First-principles data

reaction Cu(P(CH3)3)(acac)* → Cu(CH3C(O)CHC(CH2)O)(P(CH3)3)* + H* on Al-terminated θ-CuAl2(001) precovered with 21.9 Cu per nm², 1.83 nm² cell, acac: acetylacetonate | rev-vdW-DF2 (remark: this method missed its lab check on clean surfaces' barriers; the surface itself rearranges; counts from the reactant's rearranged layer; the top may be too high, as its layer is in a higher form than the reactant's; the layer is metastable; the clean surface was searched harder than the layer; it binds differently on the clean surface) | ΔETS relative to the clean surface (gas-phase reference for both): 0.21 eV
GaN, V_N-S_N pair, charge 0, Cs symmetry, local vibrational mode: the 2nd highest of 3, in a phonon gap | PBEsol at r²SCAN's lattice (remark: its lab check passed, but had no case like this; the structure may be metastable in r2SCAN) | harmonic wavenumber: 363 cm-1
AlN, Zr_Al-Zn_Al pair, charge -1, spin 1/2, about Cs symmetry, nucleus: Zr with 5 N at 1.99 to 2.70 Å, part of the defect and with the most spin | r²SCAN on HSE06 geometries (remark: not checked against measurements) | ⁹¹Zr quadrupole coupling constant CQ: -25.0 MHz
H-terminated Si(110) (apart from the reaction site), band of the Si-H stretch of SiH bonded to two Cl and Ge (one mode per cell) at the reacting site after the step SiHCl3(g) → SiHCl2* + Cl* (at two bonded surface atoms (bare Ge and bare Ge)), 1.3 nm² surface cell | DFT-PBEsol (remark: not checked against measurements; the product may have lower forms; rough, from few k-points) | IR intensity per cell summed over both in-plane directions: 230 km/mol
Pca2₁ ZrO2 with 3.12% Sc on cation sites and 1.56% H on anion sites, fully relaxed at zero stress, one Zr31ScO63H special quasirandom structure, uniform switching path that exchanges the polar and spacer layers | DFT-r2SCAN (remark: the same calculation in r2SCAN+rVV10 missed its lab check; another path to the same state is lower; real films switch at far lower fields) | intrinsic coercive field from the maximum slope of the switching path, forward: 14.6 MV/cm | homogeneous-switching coercive field from the path's steepest slope, backward: 13.0 MV/cm
HfZrO4 (P2_1), K_i center, ordered alloy | DD-RSH-CAM (remark: a lower state may be missing; the carriers may be the host's own; this method missed its lab check) | (+/0) CTL above the VBM: 5.42 eV | (+/0) CTL below the CBM: 1.31 eV
amorphous SiO2 with a surface OH density of 4.1 nm⁻², reaction (O)2Ta(NMe2)3* + H2O → (O)2Ta(NMe2)2(OH)* + HNMe2 (co-reactant's ligand exchange; following O-H* + Ta(NMe2)5 → O-Ta(NMe2)4* + HNMe2 and then O-H* + O-Ta(NMe2)4* → (O)2Ta(NMe2)3* + HNMe2; the grafted Ta is bonded to two O of the surface), cell area 1.45 nm² | r²SCAN+rVV10 (remark: this method missed its lab check on barriers; a higher saddle may lie on the way; one patch of a glass that a learned potential made) | E(TS) − E(adsorbed reactants): 0.52 eV | TS energy relative to isolated reactants: -0.32 eV | reverse barrier height measured from the adsorbed product state: 1.13 eV | largest energy rise from any state to any later state along the reaction coordinate, including product desorption: 1.09 eV
initially bare bixbyite In2O3(111), after adsorbing 6.8 HCl per nm², 1.78 nm² cell | r²SCAN+rVV10 (remark: a rebuilt layer, which a real surface needn't reach; from a provisional projection) | baseline mean ICOHP per surviving O–In back bond, prior to modification, surface O that goes on to bond 1 added H: -4.00 eV | back-bond strength as mean ICOHP after modification, intact O–In bonds of surface O bonded to 1 added H: -3.18 eV
hydroxylated ZnO(10-10) surface of wurtzite with 3.0 terminal OH, 3.0 bridging OH and 3.0 H2O molecules per nm², C atom (in C2H5Zn; bonded to 2 H, C and Zn) of the adsorbed product of the step O-H* + ZnEt2 → O-ZnEt* + C2H6, surface coverage 0.75 nm⁻² | r²SCAN on r²SCAN+rVV10 geometries (remark: the product may have lower forms) | atoms-in-molecules (AIM) charge on C in the ground state: -0.20 e | final-state Bader charge of C, including the core-hole charge: -1.13 e | number of electrons gained by the adsorbate on core-hole formation from Bader analysis, which overestimates the charge transfer: 0.19
4H-SiC (P63mc), Ti on Si's site next to interstitial O, 4H polytype, charge +1, spin 1/2, on the quasi-cubic site of Si, about Cs symmetry, nucleus: C with 1 O at 1.37 Å, 2 Si at 1.84 Å and 1 Ti at 2.35 Å, with the most spin | PBEsol on HSE06 geometries | isotropic ¹³C hyperfine coupling constant: 35.8 MHz | dipolar ¹³C hyperfine coupling constant T (A∥ = a_iso + 2T): 40.3 MHz | integrated spin magnetization in the atom's Voronoi volume: 0.406 electrons
SiH3Cl adsorbed on Si-terminated Mo3Si(110) precovered with 17.0 O per nm², 1.35 nm² cell | optB88-vdW//rev-vdW-DF2 (remark: the same calculation in rev-vdW-DF2 missed its lab check on clean surfaces; the surface itself rearranges; the layer rearranges into a lower form than its reference; it may split as it lands; the search may have missed a lower arrangement of the layer; may include a further rebuilding of the surface) | adsorption energy E_ads (negative = bound): -0.44 eV
TiN(111) with a full layer of NH in place of the next N layer, band of the antisymmetric Mo-O stretch of O bonded to Mo (one mode per cell) at the reacting site after the step N-H* + MoO2Cl2 → N-MoO2Cl* + HCl, 0.9 nm² surface cell | rev-vdW-DF2 (remark: such values missed their lab check in r2SCAN+rVV10; an idealized termination; the product may have lower forms) | harmonic wavenumber: 906 cm-1
MgO (Fm-3m), Zr on Mg's site, charge 0, spin 1, about D4h symmetry, nucleus: O with 6 Mg at 2.10 to 2.11 Å, 3.64 Å from the atom with the most spin, mean of 8 alike | DFT-HSE06 | smallest-magnitude principal value of the ¹⁷O hyperfine tensor: 0.00 MHz | ¹⁷O A-tensor eigenvalue of intermediate magnitude: -0.06 MHz | ¹⁷O A-tensor eigenvalue of largest magnitude: -0.78 MHz | A_iso^core(¹⁷O): 0.04 MHz
cubic Y2O3 (Ia-3), Zr_Y-Zr_Y pair, charge -1, spin 1/2, on the Y site with 6 O at a mean 2.28 Å and the Y site with 6 O at a mean 2.28 Å, about C1 symmetry, nucleus: Zr with 6 O at 2.16 to 2.26 Å, part of the defect and with the most spin | DD-PBE0 on HSE06 geometries (remark: not checked against measurements) | ⁹¹Zr quadrupole coupling constant CQ: -33.1 MHz
a bilayer of SnSSe (S-Sn-Se from the bottom) sliding from AbC AbC to AbC BcA stacking, sites lettered from the bottom, anions in capitals | r²SCAN+rVV10 (remark: not checked against measurements) | magnitude of the dipole-induced potential step across an isolated SnSSe layer on this lattice: 0.301 V | change in the potential step ΔV = V(vacuum above) − V(vacuum below): 49.2 mV | switchable 2D polarisation (half the magnitude of the change in vertical dipole per unit area): 0.218 pC/m | Eb in AbC AbC stacking: 15.90 meV/Å^2 | interlayer slip barrier from AbC AbC stacking: 22.73 meV per unit cell | sliding barrier per unit area out of AbC AbC stacking: 1.880 meV/Å^2
CH3CH2CH2C* → CH3CH2CHC* + H* on the Ni/Si-terminated NiSi(010) surface (lattice parameters b < a < c) | rev-vdW-DF2 (remark: not checked against measurements) | ΔrE for separately adsorbed species: -0.20 eV
cubic diamond (C), Au_C center, charge 0, spin 3/2, about Td symmetry, nucleus: C with 3 C at 1.49 Å and 1 Au at 1.91 Å, 1.91 Å from the atom with the most spin, mean of 4 alike | DD-PBE0 on HSE06 geometries | isotropic ¹³C hyperfine coupling constant: 13.9 MHz | dipolar ¹³C hyperfine coupling constant T (A∥ = a_iso + 2T): 14.7 MHz | integrated spin magnetization in the atom's Voronoi volume: 0.370 electrons
non-crystalline Ga-Zn oxide of metal composition Ga:Zn = 1:5, O atom (bonded to 1 Ga and 3 Zn; 3.96 Å from the defect) at an O vacancy (charge +2; the missing O was bonded to 4 Zn; nearest metals Zn at 2.1 Å, Zn at 2.6 Å, Zn at 2.7 Å, Zn at 2.8 Å and Zn at 3.4 Å) | DFT-r2SCAN (remark: not checked against measurements; a learned potential made the glass; without the cell's charged background, about 0.2 eV higher per unit of positive charge; with the core hole its sign may differ) | initial-state oxygen 1s core-electron binding energy minus its mean value in the film without defects: 0.40 eV | defect-induced initial-state shift in the O 1s binding energy of the same atom: 0.32 eV
NbP (I4_1md), isolated 0.66 nm thick (112) slab, thickness: 6 atomic layers, non-equivalent faces, top termination: Nb, top-side adsorbate: O (ordered, 3.4 atoms/nm²), T = 300 K, J ∥ [1-10] | PBEsol + non-self-consistent spin-orbit coupling on rescaled r²SCAN geometries (remark: not checked against measurements) | ballistic electrical conductance per unit transverse length: 1.97 G₀/nm | ballistic conductance per unit cross-sectional area: 0.234 ×10¹⁵ S/m² | per-area ballistic conductance ratio (G/A)/(G/A)_bulk: 3.63 | conductivity relative to bulk at the same constant relaxation time: 1.34
Si2CN4 (Aea2), Cu_Si center | DFT-HSE06 (remark: less sure for a partly filled d or f shell; the host's gap may be too narrow; this method missed its lab check) | (2+/+) CTL above the VBM: 0.70 eV | (2+/+) CTL below the CBM: 5.08 eV | (+/-) CTL above the VBM: 1.37 eV | (+/-) CTL below the CBM: 4.41 eV | (-/2-) CTL above the VBM: 2.07 eV | (-/2-) CTL below the CBM: 3.71 eV
ZrSSe/SnS2 stack with the upper layer slid 7/12 of the long diagonal away from AbC CbA stacking, ZrSSe uppermost in Se-Zr-S order from the bottom, stacking written bottom to top (capitals = anions), both layers on one strained lattice, AbC AcB at 1/3 | r²SCAN+rVV10 (remark: not checked against measurements) | total energy relative to the AbC AcB stacking: 0.60 meV per unit cell | interlayer separation measured between the facing planes of atoms: 3.148 Å | electrostatic potential of the top vacuum region relative to the bottom one: 3.0 mV
SiH3CH3* dissociating to SiH2CH3* + H* on Co/Si-terminated CoSi(100) at 3.2 Me-amd/nm², 1.56 nm² cell, Me-amd: N,N'-dimethylacetamidinate | RPBE//rev-vdW-DF2 (remark: it may split as it lands; the layer has a lower arrangement that the search missed; the reactant is unbound in this method, so this means little) | Ea from the adsorbed reactant: 0.78 eV
a-Ga2O3, O atom (bonded to 3 Ga; 2.67 Å from the defect) (the lower in coupling of 2 such) at an O vacancy holding two H (charge 0; as two H on metals; the missing O was bonded to 3 Ga; nearest metals Ga at 1.8 Å, Ga at 1.9 Å, Ga at 2.0 Å, Ga at 2.8 Å and Ga at 3.2 Å) | LAK on r²SCAN geometries (remark: such values missed their lab check; a learned potential made the glass) | C_Q(¹⁷O): 4.58 MHz
reaction Ru(C2H5)Cp(CO)2* → Ru(C2H5)Cp(CO)* + CO* on Ru(0001) precovered with 7.5 NH per nm², supercell area of 1.59 nm² | harmonic transition-state theory on optB88-vdW//rev-vdW-DF2 (remark: the same calculation in rev-vdW-DF2 missed its lab check on clean surfaces' barriers; the layer has a lower arrangement that the search missed; may be too fast, as any rise to the separated fragments isn't counted) | lg(k_fwd/s⁻¹) at 200 °C: 10.9 | lg(k_fwd/s⁻¹) at 300 °C: 11.2 | lg(k_fwd/s⁻¹) at 400 °C: 11.5 | log10 γ (reaction probability per gas-phase collision with the surface, no blocking by the layer, 300 °C): 0.0